First-principles data

[PBEsol] TiV2B4 (Immm, No. 71): V/N = 9 Å^3/atom